First-principles data

| Formula | Space group | Theory | Energy of mixing from BaCaBiH and BaCaSbH in the P-6m2 structure [meV/atom] |
|---|---|---|---|
| rhombohedral Bi2Ca3Ba3SbH3 | R32, no. 155 | B1WC | 0.471 |